Computed values

Crystal  Symmetry  Case  Method  E_vac − EF [eV]  experimental value
RhPt(110) surface  I4_1/amd  film 8.2 angstroms in thickness  HSE  4.69  -
Hf6CuAs2(10-10) surface  P-62m  film 12.7 angstroms in thickness  r²SCAN  3.87  -
Ba2IrO6(110) surface  Fm-3m  film 8.6 angstroms in thickness  GGA-PBEsol  5.33  -
LaIr2Ge2  P4/nmm  (100) surface, 8.5 Å film  LDA  4.26  -
Ba2Pd6SiAs(11-20) surface  R-3m  film 10.0 angstroms in thickness  HSE  3.70  -
ScNb2B4(010) surface  Immm  film 8.4 angstroms in thickness  r²SCAN  4.25  -
PtSi(100) surface  I4/mcm  film 8.2 angstroms in thickness  MS-PBEl  4.58  PtSi (Pnma): work function 4.97 eV
La2CoPtGe4(110) surface  Amm2  film 4.6 angstroms in thickness  GGA-PBEsol  3.71  -
Cu2P  -  (111) film, about 12 Å thick, with Pd for the outermost Cu  HSE  4.55  -
La2Pd4InAl  P-3m1  (10-10) surface, 11.7 Å film  GGA-PBEsol  3.40  -
RhAsP(001) surface  P2_1/c  film 8.2 angstroms in thickness  r²SCAN+rVV10  5.06  -
WPt5(100) surface  Cmmm  film 3.9 angstroms in thickness  GGA-PBEsol  5.54  -